DFT results

We ran r²SCAN on TcSm6O12 (space group No. 148) and found that its total mag. moment w/o 4f contribution is 1 μB per formula unit and its magnetization μ₀M without 4f moments is 0.042 T. When K2Nd2US6 (space group C2/m) is calculated with r²SCAN+rVV10, the total mag. moment w/o 4f contribution is 0.00 μB per formula unit. When Ni10HoSi2 (space group No. 129) is calculated with r²SCAN, the total mag. moment w/o 4f contribution is 0.00 μB per formula unit. We ran r²SCAN+U on FeNd2LiO6 (space group No. 148) and found that its total mag. moment w/o 4f contribution is 0.00 μB per formula unit.